Calculated properties

compound & symmetry & method & remark & formation energy [eV/atom] \\
\hline
Ta6FeAl2 & P-62m & r2SCAN & - & -0.15 \\
intermetallic Ru$_{2}$AuAl$_{3}$ & P4/mmm & PBEsol & - & -0.64 \\
In$_{2}$CuAsS$_{2}$ & I$\bar{4}$m2 & PBEsol & - & -0.38 \\
Zn$_{2}$SiGeAs$_{4}$ & Ama2 & SevenNet-l3i5 (machine-learned potential) & - & -0.16 \\
La$_{2}$ScGe$_{2}$ (lanthanum scandium germanide) & P4/mbm & BEEF-vdW & doubtful: it includes the strain energy of another functional's geometry & -0.77 \\
Mg2Ir2Al & Immm & HSE06 & doubtful: it includes the strain energy of another functional's geometry & -0.62 \\
RhYPO & P4/nmm & PBEsol & - & -2.14 \\
BaGaAlTe4 & P4/nbm & HSE06 & - & -1.01 \\
LaCoSi3 & I4mm & PBEsol & - & -0.76 \\
SnCd$_{2}$GeAs$_{4}$ & I$\bar{4}$2m & r²SCAN+D3(BJ)-ATM & doubtful: it includes the strain energy of another functional's geometry & -0.12 \\
Cr$_{3}$VNb$_{2}$W$_{2}$C$_{6}$ & Pm & HSE06 & - & 0.04 \\
intermetallic SrIr$_{2}$CuGa$_{4}$ & R$\bar{3}$m & r²SCAN+SOC & doubtful: it includes the strain energy of another functional's geometry & -0.42 \\
Cs$_{3}$F$_{2}$Cl & P$\bar{3}$m1 & TM & doubtful: it includes the strain energy of another functional's geometry & -2.49 \\
Ru$_{4}$Al$_{3}$Ge$_{3}$ (ruthenium aluminum germanide) & Cmmm & PET-OMat-S (machine-learned potential) & - & -0.41 \\
Sr$_{2}$InGa$_{3}$O$_{8}$ (strontium indium gallium oxide) & R$\bar{3}$m & LDA & doubtful: it includes the strain energy of another functional's geometry & -2.32 \\
CsKNaUCl6 & F-43m & PET-OMat-S+D3(BJ) (machine-learned potential) & - & -2.07 \\